Simulation summary

[r2SCAN+rVV10//rev-vdW-DF2] MoO(acac)(ad) → Mo(acac)(ad) + O(ad) on molybdenum (321), acac: acetylacetonate (remark: the same calculation in rev-vdW-DF2 missed its lab check): energy barrier for the surface reaction from the adsorbed initial state = 0.97 eV